Calculated properties

- α-cristobalite SiO2(101) with 4.9 single silanols per nm², band of the O-H stretch of OH bonded to Hf (one mode per cell) at the reacting site after the step Hf-O-H* + Hf(NMe2)4 → Hf-O-Hf(NMe2)3* + HNMe2 (earlier: HfCl4 binds at O-H and loses Cl as HCl, then H2O replaces the grafted group's Cl with OH, releasing HCl (three times)), 1.6 nm² cell: rev-vdW-DF2 (remark: the product may have lower forms) average bond length for the stretching mode 0.968 Å